Calculated properties

When SrMg$_5$ (P6/mmm) is calculated with GGA-PBEsol, the bulk modulus is 28 GPa.
When NaPSe$_2$ (R3m) is calculated with r²SCAN, the hole mass (harmonic mean over directions) is 0.596 m_e.
When Sr$_4$PBiO (I4mm) is calculated with r2SCAN-L, the volume is 29.3 Å³/atom.
When LaOs2Al2B (P4/mmm) is calculated with GGA-PBEsol, the resistivity times mean free path, ρλ (in the basal plane) is 26.10 10⁻¹⁶ Ω m², the resistivity times mean free path, ρλ (along c) is 26.51 10⁻¹⁶ Ω m², the Poisson's ratio (Hill average) is 0.224, the longitudinal speed of sound in a polycrystal is 5.592 km/s, the transverse speed of sound in a polycrystal is 3.336 km/s and the elastic Debye temperature is 431.5 K.
When Ti$_2$Mn$_3$Fe (R$\bar{3}$m) (lattice parameters set to Sc$_2$Mn$_3$Fe values) is calculated with PBEsol+DMFT, the largest lasting moment of a d shell in the paramagnet is 0.791 μB, the largest instantaneous moment of a d shell is 2.204 μB and the mass enhancement of the quasiparticles is 1.819.
When Na$_2$LiCe$_3$S$_6$ (C2/m) is calculated with AM05, the net moment is 0.25 μB/atom.
We ran PET-MAD-S 1.6 (machine-learned potential) on ordered Sc$_{0.25}$Al$_{0.75}$N (Amm2) (biaxial ε$_∥$ = -1%, (010) plane) and found that its volume is 11.3 Å³/atom.
We ran GGA-PBEsol on ScPtF$_6$ (P$\bar{1}$) and found that its density of states within about 0.2 eV of the Fermi level is 0.490 states/eV per atom, its shear modulus (Hill average) is 18.62 GPa, its Young's modulus (Hill average) is 40.65 GPa, its Poisson's ratio (Hill average) is 0.092, its longitudinal speed of sound in a polycrystal is 2.851 km/s and its transverse speed of sound in a polycrystal is 1.912 km/s.
When Mg2ZnCdSn2O8 (Imm2) is calculated with PBE0, the calculated band gap is 4.20 eV.
When Cs2RbKF4 (P2/m) is calculated with GGA-PBEsol, the calculated band gap is 5.55 eV.
When CdZn$_2$O$_3$ (P31m) (lattice parameters set to MgZn$_2$O$_3$ values) is calculated with HSE06, the calculated smallest direct gap is 1.867 eV.
We ran HSE06 on LaLiOSe (P4/nmm) and found that its calculated smallest direct gap is 3.700 eV and its hole mass (harmonic mean over directions) is 0.619 m_e.
When Sr$_2$AuO$_4$ (I4/mmm) (lattice parameters set to Sr$_2$CuO$_4$ values) is calculated with r²SCAN, the mean distance to the nearest neighbour is 2.072 Å and the mean distance from the Au site to its 6 nearest neighbours is 1.960 Å.
We ran LDA on AgAuAl$_2$Se$_4$ (I$\bar{4}$) and found that its calculated band gap is 0.50 eV.
When BaPdF6 (Fm-3m) is calculated with GGA-PBEsol, the volume is 21.8 Å³/atom.
When Ta$_2$TiMo$_9$ (Immm) is calculated with r²SCAN, the density of states within about 0.4 eV of the Fermi level is 0.563 states/eV per atom, the highest zone-centre vibration of the computed cell is 292.4 cm⁻¹ and the energy of mixing from TaMo3 and TiMo3 in the Fm-3m structure is -3.707 meV/atom.
When Cs2WO2S2 (C2/c) (-2.25% biaxial strain in the (001) plane, other dimensions held) is calculated with HSE06, the calculated smallest direct gap is 3.839 eV.
When MgCuF$_4$ (P2$_1$/c) is calculated with r²SCAN (remark: doubtful: two programs disagree under PBEsol), the calculated band gap is 1.34 eV.
We ran AM05 on BaAg$_2$HfSe$_2$S$_2$ (C2) and found that its volume is 26.0 Å³/atom.
We ran HSE06 on ordered Cs$_{0.5}$Rb$_{0.5}$H (R3m) and found that its lowest optical phonon at the zone centre (negative if imaginary) is 39.50 cm⁻¹.
When chalcopyrite AgGaSe$_2$ (under an applied pressure of 6 GPa) is calculated with HSE06, the change in volume is -8.505 %.
We ran GGA-PBEsol on Cs$_2$SnBrCl$_3$I$_2$ (Fmm2) (biaxial ε$_∥$ = +2%, (100) plane) and found that its energy relative to the unstrained cell is 1.086 meV/atom and its mean in-plane stress, positive in tension is 0.232 GPa.
We ran HSE03+SOC on NaLu2NbO6 (R3) and found that its calculated band gap is 5.24 eV.
When Cs$_2$IrClBr$_5$ (I4mm) is calculated with OFR2, the density of states within about 0.2 eV of the Fermi level is 0.796 states/eV per atom, the spin polarisation near the Fermi level is -69.35 % and the largest spin moment on one atom is 0.567 μB.